r2SCAN + spin-orbit coupling gives BaCa2Y6O12 in P-6 an Eg (r2SCAN+SOC) of 3.60 eV.

r2SCAN + spin-orbit coupling gives orthorhombic Au₂Se₃O₁₀ in Cmc2₁ an Eg (r2SCAN+SOC) of 1.48 eV.

r2SCAN + spin-orbit coupling gives orthorhombic C₅H₅NOS in Pna2₁ an Eg (r2SCAN+SOC) of 3.01 eV.

r2SCAN + spin-orbit coupling gives tetragonal SnCdCu₂Te₄ in I4̄2m an Eg (r2SCAN+SOC) of 0.00 eV.

r2SCAN + spin-orbit coupling predicts that monoclinic zirconium diphosphate (ZrP₂O₇) in P2₁/c has an Eg (r2SCAN+SOC) of 5.14 eV.

r2SCAN + spin-orbit coupling gives RbPdH in Cmcm an Eg (r2SCAN+SOC) of 1.02 eV.

r2SCAN + spin-orbit coupling gives calcium ferrite-type CaAl2O4 in Pnma an Eg (r2SCAN+SOC) of 5.47 eV.

r2SCAN + spin-orbit coupling gives tetragonal HfZnCu₂S₄ in I4̄2m an Eg (r2SCAN+SOC) of 1.42 eV.

r2SCAN + spin-orbit coupling predicts that BiMg2O2(AsO4) in Cmcm has an Eg (r2SCAN+SOC) of 3.68 eV.

r2SCAN + spin-orbit coupling gives monoclinic C₆H₅N₃ in P2₁/m an Eg (r2SCAN+SOC) of 3.10 eV.

r2SCAN + spin-orbit coupling gives Y3In2Ga3O12 in Ia-3d an Eg (r2SCAN+SOC) of 3.53 eV. Experiment gives Y3In2Ga3O12 (Ia-3d) a band gap of 4.96 eV (powder, Cr3+-doped phosphor host).

r2SCAN + spin-orbit coupling predicts that tetragonal barium tin tetrafluoride (BaSnF₄) in P4/nmm has an Eg (r2SCAN+SOC) of 3.81 eV.

r2SCAN + spin-orbit coupling predicts that alpha-GaLiSiO₄ has an Eg (r2SCAN+SOC) of 4.91 eV.

r2SCAN + spin-orbit coupling gives monoclinic Sc₂OBr₃ in C2/m an Eg (r2SCAN+SOC) of 0.68 eV.

r2SCAN + spin-orbit coupling predicts that cubic RhSbSe in P2₁3 has an Eg (r2SCAN+SOC) of 0.83 eV.

r2SCAN + spin-orbit coupling gives triclinic C₈H₁₂FN₇O₃ in P1̄ an Eg (r2SCAN+SOC) of 3.24 eV.

r2SCAN + spin-orbit coupling gives monoclinic Al₂Ba₃S₆ in C2/c an Eg (r2SCAN+SOC) of 3.43 eV.

r2SCAN + spin-orbit coupling predicts that monoclinic NaSbH₂Cl₈ in C2/m has an Eg (r2SCAN+SOC) of 2.51 eV.

r2SCAN + spin-orbit coupling predicts that monoclinic Zn₂Ba₂As₃ in C2/m has an Eg (r2SCAN+SOC) of 0.26 eV.

r2SCAN + spin-orbit coupling gives monoclinic tellurium(IV) oxide (TeO₂) in C2/c an Eg (r2SCAN+SOC) of 2.99 eV. Experiment gives TeO2 (amorphous) an optical gap of 3.37 eV.

r2SCAN + spin-orbit coupling gives triclinic Y₃CBr₅ in P1̄ an Eg (r2SCAN+SOC) of 0.56 eV.

r2SCAN + spin-orbit coupling predicts that RbMg2Cl5 in Cmcm has an Eg (r2SCAN+SOC) of 5.55 eV.

r2SCAN + spin-orbit coupling gives cubic lithium tetrafluoroantimonate(III) (LiSbF₄) in P2₁3 an Eg (r2SCAN+SOC) of 5.71 eV.

r2SCAN + spin-orbit coupling gives melilite-type ZnBa₂Ge₂OS₆ an Eg (r2SCAN+SOC) of 2.62 eV.

r2SCAN + spin-orbit coupling predicts that triclinic C₁₆H₁₈ClNO₂S in P1̄ has an Eg (r2SCAN+SOC) of 3.74 eV.

r2SCAN + spin-orbit coupling gives SrPb4Se5 in Immm an Eg (r2SCAN+SOC) of 0.53 eV.

r2SCAN + spin-orbit coupling gives triclinic Ga₂ZnTe₃Se in P1 an Eg (r2SCAN+SOC) of 1.20 eV.

r2SCAN + spin-orbit coupling predicts that triclinic Sc₂Te₂S₂O₁₃ in P1̄ has an Eg (r2SCAN+SOC) of 4.16 eV.

r2SCAN + spin-orbit coupling predicts that hexagonal CoAgS₂ in P6₃/mmc has an Eg (r2SCAN+SOC) of 0.57 eV.

r2SCAN + spin-orbit coupling gives orthorhombic AgYSeS in Cmm2 an Eg (r2SCAN+SOC) of 1.32 eV.

r2SCAN + spin-orbit coupling gives rhombohedral MgBiO₃ in R3 an Eg (r2SCAN+SOC) of 1.25 eV.

r2SCAN + spin-orbit coupling predicts that monoclinic Zn₃AsI₂Cl in Pm has an Eg (r2SCAN+SOC) of 1.56 eV.